{"formula": "NpSb2", "sg": "Cmce", "xc": "r²SCAN+rVV10", "total magnetic moment per atom [μ_B/atom]": 0.0}